{"compound": "amorphous SiO2 with 1.4 free OH per nm²", "system": "etch step (*O)3SiF + H2O(g) → (*O)2SiF(OH) + *OH (H2O breaking the Si-O back bond), at the Si that starts bonded to F at 1.58, O at 1.63, O at 1.63 and O at 1.65 Å, whose 1.65 Å bond breaks, 1.45 nm² cell", "method": "r²SCAN+rVV10", "remark": "one patch of a glass that a learned potential made; one site of one small amorphous model; the surface is metastable, as it has a lower form; charges from the smooth valence density", "total Bader charge of the gas-derived atoms at the transition state [e]": -0.05, "overall Bader (AIM) charge on the atoms of gas-phase origin with the products adsorbed on the surface [e]": -0.12}